Q: What does r2SCAN+D3(BJ) give for SiGeS4 (space group #49) ((1,1) superlattice)?
A: The Ge–neighbour distance averaged over the 4 closest atoms is 2.215 Å.